Computed values

Formula	Case	Method	Remark	Result
N-adsorbed InP(110) (θ = 1.4 N/nm², initially adsorbate-free surface)	reaction NH3(g) → N(surface) + 3/2 H2(g), cell area 1.47 nm²	RPBE//r2SCAN+rVV10	r2SCAN+rVV10 missed its lab check on metals; a rebuilt layer, which a real surface needn't reach; this coverage is unstable against its neighbours, or a lower structure was missed	average reaction energy from zero to this coverage 1.78 eV
amorphous In-Ga-Zn oxide (In:Ga:Zn = 3:1:1)	O atom (bonded to 2 In and 2 Zn; 3.18 Å from the defect) at interstitial H (charge -1; as a hydroxyl; nearest metals Zn at 2.5 Å, Ga at 2.7 Å, In at 2.7 Å, Zn at 2.7 Å and In at 2.9 Å)	HSE06 on r2SCAN geometries	such values missed their lab check; a learned potential made the glass; it may ionize in a larger cell; metals trap two of the electrons, and in HSE06 such forms are almost never as stable as charge +1; the sign means little, as η is near 1	¹⁷O QCC (C_Q) 1.43 MHz
clean (10$\bar{1}$0) facet of AlN	ordered monolayer of C6H6O (R-OH → RO* + H*, R = phenyl, H* on a surface anion)	optB88-vdW on rev-vdW-DF2 geometries	not checked against measurements; a small difference, which magnifies errors	differential reaction energy per molecule from 2.59 to 3.24 molecules/nm² (negative = favorable) -4.2 eV; differential reaction energy per molecule from 3.24 to 4.32 molecules/nm² (negative = favorable) -2.5 eV
unpassivated β-Si$_3$N$_4$ (10$\bar{1}$0) surface	etch step ClF3(g) → ClF2 (on 2 N) + F (on 1 Si), with the surface's N-Si and N-Si parted (ClF3 breaking its Cl-F bond), in-plane cell area of 1.32 nm²	r2SCAN+rVV10	charges from the smooth valence density	total QTAIM charge of the gas-derived atoms with the reaction products adsorbed -0.90 e
fluorinated monoclinic HfO$_2$($\bar{1}$11) surface with 18.3 F atoms per nm²	one impact of a neutral 25 eV Ne atom, normal incidence, impact parameters 1.14 Å to F (1.0 Å above the surface) and 1.30 Å to Hf (0.5 Å below), slab at 0 K, depth measured from the topmost host atom, positive inward	r2SCAN molecular dynamics	one trajectory, not a mean	E$_{kin}$,slab(t = 0.8 fs) 0.00 eV; E$_{kin}$,slab(t = 5 fs) 0.00 eV; E$_{kin}$,slab(t = 9.3 fs) 0.06 eV; E$_{kin}$,slab(t = 13.9 fs) 2.03 eV; E$_{kin}$,slab(t = 19.1 fs) 5.23 eV; E$_{kin}$,slab(t = 24.7 fs) 4.37 eV
Nb(CH$_3$)* dissociation to Nb* + CH$_3$* on the Si-terminated (10$\bar{1}$2) surface of NbSi$_2$ with a precoverage of 9.8 Si per nm²	A = 1.53 nm²	r2SCAN+rVV10//rev-vdW-DF2	the same calculation in rev-vdW-DF2 missed its lab check on clean surfaces' barriers; the surface itself rearranges; the clean surface's value is doubtful	transition-state destabilisation relative to the clean surface, both energies referenced to the gas (positive = less stable) -0.83 eV
gaseous Hf2(C7H17N2O)2(OiPr)6 (C7H17N2O has SMILES CN(C)CC([O-])CN(C)C)	from the crystal with space group C2/c, 4 formula units per primitive cell, hypothetical packing copied from the Zr analogue, an ordered model of a disordered crystal	rev-vdW-DF2	-	total dipole moment μ$_{tot}$ 3.93 D; ⟨Hf–O⟩ 2.091 Å; ⟨Hf–N⟩ 2.492 Å; mean bridged Hf-Hf distance 3.255 Å
interstitial F in amorphous InGaZnO4 of low density (5.24 g/cm³)	mean over 3 sites with 2 Zn around the defect's anion	HSE06	a learned potential made the glass; not checked against measurements; a lower hop is often missed; one hop doesn't show how mobile it is	minimum F jump barrier, charge state -1 0.66 eV
oxidation of SiH$_2$(OH)-SiH$_3$ (a cluster analogue of silicon) at its Si-Si linkage by H$_2$O$_2$ plus HF in aqueous media	3 additional explicit waters, 1 M preassociated etchant, alternative (not the lowest) path, multistep oxidation	PBE0-D3(BJ)/SMD//B3LYP-D4	this method missed its lab check	effective activation Gibbs energy at 25 °C (maximum rise above the lowest preceding minimum, reactants included) 87.9 kJ mol⁻¹
the reaction SiHCl3* → SiCl3* + H* on Ru/Si-terminated CsCl-type RuSi(110) precovered with 16.5 Ru per nm²	0.97 nm² cell	rev-vdW-DF2	this method missed its lab check on clean surfaces' barriers; the program warned about an electronic state; the clean surface's value is doubtful; the saddle is mainly another motion than the bond's breaking	transition-state destabilisation relative to the clean surface, both energies referenced to the gas (positive = less stable) -0.24 eV
zinc-blende ZnS	Ir$_{Zn}$	r2SCAN	the spin is unsure	on-site magnetic moment of Ir in the -1 charge state, integrated over the PAW sphere 1.23 μB; on-site magnetic moment of Ir in the -2 charge state, integrated over the PAW sphere 0.65 μB
gaseous Ir(acac)(cod)	name: (acetylacetonato)(1,5-cyclooctadiene)iridium	G0W0@ωB97X-D3(BJ)//ωB97X-D3(BJ)	not checked against measurements	E$_B$ of occupied level 1 (numbered from the HOMO, degenerate levels grouped) 6.9 eV; E$_B$ of occupied level 2 (numbered from the HOMO, degenerate levels grouped) 7.5 eV; E$_B$ of occupied level 3 (numbered from the HOMO, degenerate levels grouped) 8.1 eV; E$_B$ of occupied level 4 (numbered from the HOMO, degenerate levels grouped) 8.2 eV; E$_B$ of occupied level 5 (numbered from the HOMO, degenerate levels grouped) 9.0 eV; E$_B$ of occupied level 6 (numbered from the HOMO, degenerate levels grouped) 9.2 eV
a Si vacancy near the interface of SiO2 on relaxed Si0.5Ge0.5(001)	3.3 Å into the Si0.5Ge0.5 from interface 2, at a site bonded to 2 Ge + 2 Si	HISS	one site in one model; one charge is only metastable; a nearby site is lower; a lower state of another sort isn't counted; includes a wider rearrangement of the stack; the same calculation in HSE06 missed its lab check	(+1/0) charge transition level above the VBM of Si$_{0.5}$Ge$_{0.5}$ -0.05 eV
the aqueous cleavage of the Si-C bond of SiF3-CH=CH2 (a cluster model of a low-k film, as made or after a plasma) by OH⁻	3 further explicit waters, etchant at 1 mol/L, associative path	LC-ωPBE-D3(BJ)/SMD//B3LYP-D4	this method missed its lab check; no saddle was found, so a constrained structure stands in for it; in ωB97M-V/SMD it lies below a neighboring minimum, so is no barrier from that side	activation free energy ΔG‡ from the isolated reactants to TS1 at 25 °C (H transfer with formation of the Si-O bond) 35.9 kJ mol⁻¹
clean (10$\bar{1}$0) facet of GaN	ordered monolayer of the sulfonic acid C18H38O3S (R-SO3H → RSO3* + H*, R = octadecyl, H* on a surface anion), molecules packed at 3.04 per nm², 1 to a cell	rev-vdW-DF2	not checked against measurements	per-molecule reaction energy ΔE$_r$ (from the uncoated surface and gaseous reactant, ΔE$_r$ < 0 favorable) -5.16 eV; energy change per unit area on reaction of the gas with the uncoated surface (negative if energy is released) -15.7 eV/nm²
a 3-atom Fe cluster on bare Si(100), with buckled dimers (p(2×2))	lowest form found, unreacted with the surface	r2SCAN+rVV10	this method missed its lab check; may include a change of the surface itself; an atom lies within the surface; rests on an intact structure that is metastable against reacting with the surface; the flat form isn't level	E$_{form}$ per atom (vs. bulk metal) 0.95 eV; cohesive energy per atom of the adsorbed cluster, including its bonding to the surface, vs. free atoms (positive = bound) 3.94 eV
the second transition state in the aqueous oxidation of the Si-Si bond of SiF3-SiH2OH (a cluster model of silicon) by H2O2	3 further explicit waters, etchant at 1 mol/L, multistep oxidation; at this point: H transfer	ωB97M-V/SMD//B3LYP-D4	-	Wiberg index of the scissile Si–Si bond to the leaving group 0.87; charge of the central Si in Knizia's intrinsic atomic orbital scheme 1.61 e; leaving Si atom charge (IAO) 0.75 e
amorphous Ga-Zn oxide (Ga:Zn = 5:1)	Ga atom (bonded to 4 O at 1.83 to 1.90 Å) (the higher in coupling of 2 such), defect-free, quenched sample 3	r2SCAN with semicore states	such values missed their lab check; a learned potential made the glass	C_Q(⁷¹Ga) 21.4 MHz
monoclinic (P21/c) Hf0.5Zr0.5O2 with Al on 6.25% of the cation sites and F on 3.12% of the anion sites	stress-free, one quasi-random Hf15Zr15Al2O62F2 cell	HSE06	not checked against measurements	mean high-frequency relative permittivity 4.26
Zn_3 cluster on Ru(0001) with a 1/4 ML (2×2) O overlayer in hcp hollow sites	unreacted with the surface	r2SCAN+rVV10	this method missed its lab check; the slab's magnetism may be an artefact	E$_{upright}$/heaped − E$_{flat}$ 2.28 eV
Zn$_2$SnO$_4$ (P$_{4122}$) with 25% of the Sn sites occupied by Sb (3.1×10²¹ cm⁻³)	neutral dopants in a periodic supercell, undoped r2SCAN lattice parameters, without SOC	LAK on r2SCAN geometries	not checked against measurements	E$_V$(doped) − E$_V$(undoped) with the host cores aligned -0.090 eV; spectral weight retained by the valence band edge 99 %; antimony character of the valence band edge 0.2 %; doping-induced conduction band edge shift (aligned at the host cores) -0.326 eV; band-unfolding weight of the CBM state 96 %; antimony character of the conduction band edge 13 %
Si-site vacancy in the interface region of Al$_2$O$_3$ on a 4H-SiC(0001) substrate	0.8 Å into the 4H-SiC from interface 1, the Si face, (0001), of 4H-SiC against Al2O3, at a site bonded to 3 C + 1 O, Fermi level at the VBM of 4H-SiC, against Si	HSE06	one site in one model; the defect moves or rebonds away from this site; not converged with the cell's size; not checked against measurements	formation energy of the defect with charge q = -3 12.30 eV; formation energy of the defect with charge q = -4 13.67 eV
Si nitride Si-N bond cleavage by H$_2$F$_3$⁻ (Si(NH$_2$)(OH)$_2$-N(SiH$_3$)$_2$ cluster, aqueous phase)	microsolvated by 3 extra waters, 1 mol/L etchant, associative route, not the most favorable path found	r2SCAN-D4/SMD//B3LYP-D4	this method missed its lab check; ωB97M-V's Si-N barriers are far below those from measured etch rates	effective activation Gibbs energy at 25 °C (maximum rise above the lowest preceding minimum, reactants included) 28.7 kJ mol⁻¹
aqueous cleavage of the Si-O bond of Si(NH2)3-OSiH3 (a cluster model of silicon oxynitride) by HO2⁻ (keeping its O-O bond)	extra explicit waters: 3, etchant: 1 M, mechanism: associative	r2SCAN-D4/SMD//B3LYP-D4	this method missed its lab check	ΔG of the reactant complex vs. separated reactants (25 °C) 10.4 kJ mol⁻¹; activation free energy ΔG‡ from the isolated reactants to TS1 at 25 °C (H transfer with formation of the Si-O bond) 48.4 kJ mol⁻¹; Gibbs energy change from the separated reactants to the first intermediate (adduct) at 25 °C 7.3 kJ mol⁻¹; relative Gibbs energy of TS2 (hydrogen transfer, 25 °C, separated reactants as zero) 6.9 kJ mol⁻¹; G$_{rel}$ of intermediate 2 (adduct, 25 °C, reference: reactants at infinite separation) -20.8 kJ mol⁻¹; Gibbs energy ΔG of transition state 3 (silicon–oxygen bond formation) at 25 °C with respect to the reactants at infinite separation 42.2 kJ mol⁻¹
clean (100) facet of the cubic polymorph of TaN (distorted structure)	W atom (bonded to 6 C) of intact adsorbed W(CO)6, surface coverage 0.65 nm⁻²	RPBE ΔSCF on r2SCAN+rVV10 geometries	its lab check passed, but had no case like this; the thin slab distorts; the surface is metastable, as it has a lower form; a lower magnetic state wasn't used; the slab is probably too thin, so it may be 0.4 eV off; its calibration, in a metal, may not carry over; less sure for a transition metal in a compound	E$_B$(W 4f7/2) (E$_F$ = 0, calibrated to one experimental line) 31.48 eV
β-ZrF$_4$(100) with one additional formula unit of ZrF$_4$	reaction Zr* + 4 F* + 4 Ga(NMe2)3(g) → Zr(NMe2)4(g) + 4 GaF(NMe2)2(g) at the added Zr atom (originally bonded to 6 F), cell area 1.54 nm²	r2SCAN+rVV10	this method missed its lab check on which materials etch	net reaction energy per atom removed 4.01 eV
bare (111) face of Cu$_2$O	C atom (bonded to H, 2 C and Ru; one of 6 alike) of intact adsorbed Ru(EtCp)2, surface coverage 0.81 nm⁻²	r2SCAN on r2SCAN+rVV10 geometries	another termination may be more stable; the surface is metastable, as it has a lower form	Bader atomic charge q(C) in the electronic ground state -0.10 e; QTAIM charge of C in the presence of the core hole, including the hole's charge -1.21 e; Bader electrons gained by the adsorbate upon core-hole creation (overestimates the charge transfer) 0.17; full span of initial-state C 1s XPS shifts within the set of like atoms (highest − lowest) 0.22 eV
amorphous In-Ga-Zn oxide (In:Ga:Zn = 1:4:1)	Ga atom (bonded to 4 O; to 5 O without the defect; 2.97 Å from the defect) at interstitial H (charge +1; as a hydroxyl; nearest metals Ga at 2.4 Å, In at 2.8 Å, Ga at 2.8 Å, Ga at 3.0 Å and In at 3.1 Å)	r2SCAN	not checked against measurements; a learned potential made the glass; without the cell's charged background, about 0.2 eV higher per unit of positive charge; with the core hole its sign may differ	initial-state contribution to the Ga 1s binding energy shift from the average over Ga atoms in the defect-free film -0.25 eV; Ga 1s binding energy shift without final-state effects, relative to the same atom in the absence of the defect 0.09 eV
cubic diamond (carbon)	Cr$_{C}$, energetically preferred configuration in each charge state	DD-r2SCAN	-	V$_{rel}$ (q = 0) 9.9 Å3; rate of change of formation energy with (001) in-plane biaxial tensile strain at charge 0 -517 meV/%; strain coefficient of the formation energy for uniaxial stress along [110], tension positive, charge state q = 0 -256 meV/%
bond scission of adsorbed CHC(O)CHCC that gives CCCHC(C)O* and H* on rhodium (100)	-	RPBE//rev-vdW-DF2	not checked against measurements	reaction energy for separately adsorbed reactants and products -0.15 eV
a free-standing (-111) film of 6 cation layers cut from monoclinic (P21/c) ZrO2	bare, doped with 1 La for Zr and 1 F for O per 44 Å² cell, dopants in the second cation layer	one-shot HSE06 on r2SCAN+rVV10 orbitals and geometries	not checked against measurements; the k-mesh can miss a band edge	E$_{vac}$ − E$_{VBM}$ at the surface closest to the dopants 7.78 eV; ionisation potential of the surface furthest from the dopants 7.28 eV; χ (dopant-side surface) 2.96 eV; electron affinity (EA) at the face farther from the dopants 2.46 eV; computed electronic band gap (counting any surface states) 4.82 eV
Si3N4 on the polar faces of Al0.25Ga0.75N	N vacancy (charge +3; 4.0 Å into the amorphous Si3N4 from the interface at the N face (000-1) of Al0.25Ga0.75N; nearest its centre are Si at 1.7 Å, N at 1.7 Å and N at 2.1 Å) in a stack	PBEsol on HSE06 geometries	atoms' shifts narrowly missed their lab check; one small model of the interface	defect-induced N 1s core-level binding energy shift (initial-state approximation, single atom at 3.1 Å from the defect centre, higher-valued of 2 groups there) 1.25 eV; initial-state Si 2p core-level shift (CLS) in binding energy due to the defect for a single atom at 3.1 Å from its centre (lower in value of 2 inequivalent sites there) 0.81 eV; defect-induced Si 2p core-level binding energy shift (initial-state approximation, single atom at 3.1 Å from the defect centre, higher-valued of 2 groups there) 1.27 eV; defect-induced initial-state Si 2p core-level shift for one atom 3.4 Å from the defect center 1.69 eV